[r²SCAN] Mn4BaGeAs2 (P4/mmm): magnetic moment = 0.00 μB per atom
[HSE06+D3] CNCl (Pmmn): magnetic moment = 0.00 μB per atom
[r2SCAN+rVV10] AlO2H2F (P21/c): magnetic moment = 0.00 μB per atom
[r2SCAN+U] PtCoF6 (R-3): magnetic moment = 0.38 μB per atom
[r²SCAN] KRh2S2 (I4/mmm) (remark: the magnetic order is undecided): magnetic moment = 0.29 μB per atom
[r²SCAN] Hg5Pt3Pr (Amm2) (remark: 4f moments left out): magnetic moment = 0.00 μB per atom
[r²SCAN] ordered Na1.5Li0.5PdHg (I-42d): magnetic moment = 0.00 μB per atom
[r²SCAN] Y3C4S (I4/mmm): magnetic moment = 0.00 μB per atom
[r²SCAN] Cu2PbNaF7 (Cc): magnetic moment = 0.00 μB per atom
[r²SCAN] Ti6OsAs2 (P-62m): magnetic moment = 0.19 μB per atom
[r2SCAN+rVV10] TlNi3CoO8 (R-3m): magnetic moment = 0.00 μB per atom
[r2SCAN+U] MnSrO2 (P3121): magnetic moment = 0.00 μB per atom